Computed values

PdRuP (F-43m, #216), Pt_Pd, 1-in-8 replacement | PET-OMat-S (machine-learned potential) | substitutional energy: 0.01 eV
C6NH6Br3 (P21/m), S substituting for Br (site 1 of 3), 1 in 6 | DFT (LDA) (remark: doubtful: it includes the strain energy of another functional's geometry) | substitutional energy: 1.50 eV